Task: estimate the r2SCAN+rVV10 result for P$_4$N$_3$Cl$_{11}$ (space group R3).
Answer: hole mass (in the ab plane) 24 m_e and hole mass (along c) 12 m_e

Task: estimate the r2SCAN+rVV10 result for C$_{14}$H$_{18}$O$_{10}$S$_2$ (space group P$\bar{1}$).
Answer: hole mass (at 17° from [01−1]) 3.7 m_e, hole mass (at 13° from [011]) 5.6 m_e and hole mass (at 10° from a) 13 m_e

Task: estimate the r²SCAN result for Rb$_3$GaF$_6$ (rubidium gallium fluoride) (space group P$\bar{1}$).
Answer: hole mass (at 12° from [101]) 12 m_e, hole mass (at 13° from [11−1]) 18 m_e and hole mass (at 14° from [1−10]) 32 m_e

Task: estimate the r2SCAN+rVV10 result for LiPb$_2$InBr$_6$ (lithium lead indium bromide) (space group R3).
Answer: hole mass (in the ab plane) 5.3 m_e and hole mass (along c) 2.0 m_e

Task: estimate the r2SCAN+rVV10 result for C21H15F2NO (space group P21).
Answer: hole mass (along a) 7.2 m_e and hole mass (along b) 48 m_e

Q: What does r2SCAN+U give for Li3Cr3SiO8 (space group R-3m)?
A: The hole mass (in the ab plane) is 4.1 m_e and the hole mass (along c) is 8.5 m_e.

Task: estimate the r2SCAN+rVV10 result for Cs$_2$HgBr$_4$ (cesium mercury bromide) (space group Pnma).
Answer: hole mass (along b) 0.47 m_e, hole mass (along c) 12 m_e and hole mass (along a) 13 m_e

Task: estimate the r2SCAN+rVV10 result for C$_{12}$H$_{15}$NO$_4$S (space group P$\bar{1}$).
Answer: hole mass (at 12° from [1−11]) 3.6 m_e, hole mass (at 15° from [011]) 9.7 m_e and hole mass (at 7° from [110]) 15 m_e

Q: What does r2SCAN+U give for Co2FeO4 (space group Imma)?
A: The hole mass (along b) is 1.2 m_e, the hole mass (along a) is 1.4 m_e and the hole mass (along c) is 8.1 m_e.

Q: What does r²SCAN give for Ruddlesden–Popper K$_2$La$_2$Ti$_3$O$_{10}$?
A: The hole mass (in the ab plane) is 2.2 m_e.

Task: estimate the r2SCAN+rVV10 result for Cs3DyEr2Te6 (space group C2/m).
Answer: hole mass (along b) 0.37 m_e, hole mass (along a) 0.37 m_e and hole mass (normal to the ab plane) 2.8 m_e

Q: What does r2SCAN+rVV10 give for FrK$_4$Cl$_5$ (francium potassium chloride) (space group Immm)?
A: The hole mass (along b) is 0.33 m_e.

Q: What does r2SCAN+rVV10 give for RbLa$_2$Br$_6$ (rubidium lanthanum bromide) (space group C2/m)?
A: The hole mass (at 2° from a) is 0.66 m_e, the hole mass (along b) is 2.2 m_e and the hole mass (at 2° from the normal to the ab plane) is 22 m_e.

Task: estimate the r2SCAN+rVV10 result for C$_5$H$_4$N$_4$O (space group C2/c).
Answer: hole mass (along b) 3.2 m_e, hole mass (at 17° from c) 16 m_e and hole mass (at 17° from the normal to the bc plane) 22 m_e

Q: What does r²SCAN give for LiAgGeF6 (space group P-31c)?
A: The hole mass (in the ab plane) is 7.1 m_e and the hole mass (along c) is 3.8 m_e.

Task: estimate the r²SCAN result for Na2MgS2 (space group Ibam).
Answer: hole mass (along c) 1.1 m_e, hole mass (along b) 3.9 m_e and hole mass (along a) 4.1 m_e

Task: estimate the r²SCAN result for HfSbH (space group P$\bar{6}$m2).
Answer: hole mass (in the ab plane) 0.020 m_e and hole mass (along c) 1.1 m_e

Q: What does r2SCAN+rVV10 give for C$_{18}$H$_{14}$CuN$_8$ (space group P$\bar{1}$)?
A: The hole mass (along b) is 6.0 m_e.

Q: What does r²SCAN give for MnSc$_2$S$_4$ (manganese scandium sulfide) (space group C2/m)?
A: The hole mass (along b) is 1.7 m_e, the hole mass (at 7° from c) is 1.8 m_e and the hole mass (at 7° from the normal to the bc plane) is 2.2 m_e.

Task: estimate the r2SCAN+rVV10 result for FrLi2Bi (space group Pmmn).
Answer: hole mass (along a) 0.17 m_e, hole mass (along b) 0.67 m_e and hole mass (along c) 45 m_e

Q: What does r2SCAN+rVV10 give for C12H15NO (space group P21)?
A: The hole mass (at 5° from a) is 2.9 m_e, the hole mass (along b) is 14 m_e and the hole mass (at 5° from the normal to the ab plane) is 20 m_e.

Task: estimate the r2SCAN+rVV10 result for Li2Tl3InBr6 (space group C2/m).
Answer: hole mass (along b) 0.42 m_e and hole mass (along c) 0.43 m_e

Q: What does r2SCAN+rVV10 give for C$_{16}$H$_{12}$N$_6$Pd (space group P2$_1$/c)?
A: The hole mass (along b) is 8.8 m_e and the hole mass (along c) is 26 m_e.

Q: What does r2SCAN+rVV10 give for C$_7$H$_7$BrN$_2$O (space group P$\bar{1}$)?
A: The hole mass (at 23° from [1−11]) is 3.6 m_e and the hole mass (at 14° from [11−1]) is 15 m_e.

Task: estimate the r2SCAN+U result for CoTe2O5 (space group Pbcn).
Answer: hole mass (along c) 0.41 m_e, hole mass (along b) 1.1 m_e and hole mass (along a) 1.2 m_e

Task: estimate the r²SCAN result for ferroelectric Sn$_2$P$_2$S$_6$.
Answer: hole mass (at 17° from the normal to the ab plane) 0.62 m_e, hole mass (along b) 2.0 m_e and hole mass (at 17° from a) 4.3 m_e

Q: What does r²SCAN give for Ca$_2$SnO$_2$Se$_2$ (space group C2/m)?
A: The hole mass (along b) is 0.32 m_e, the hole mass (along c) is 0.82 m_e and the hole mass (normal to the bc plane) is 5.8 m_e.

Task: estimate the r2SCAN+rVV10 result for Sr3CaSb2S (space group Immm).
Answer: hole mass (along c) 0.27 m_e, hole mass (along b) 1.1 m_e and hole mass (along a) 1.2 m_e

Q: What does r2SCAN+U give for AgPdCrO$_4$ (silver palladium chromium oxide) (space group Imma)?
A: The hole mass (along b) is 4.4 m_e, the hole mass (along c) is 4.6 m_e and the hole mass (along a) is 11 m_e.

Task: estimate the r2SCAN+U result for La$_2$CoMnO$_6$ (lanthanum cobalt manganese oxide) (space group C2/m).
Answer: hole mass (at 4° from c) 0.43 m_e, hole mass (along b) 0.50 m_e and hole mass (at 4° from the normal to the bc plane) 9.7 m_e

Q: What does r2SCAN+U give for VOF (space group P2/m)?
A: The hole mass (at 7° from [101]) is 1.1 m_e, the hole mass (along b) is 1.8 m_e and the hole mass (at 24° from a) is 3.4 m_e.

Q: What does r²SCAN give for PdSeF$_6$ (space group R$\bar{3}$)?
A: The hole mass (in the ab plane) is 1.7 m_e and the hole mass (along c) is 1.6 m_e.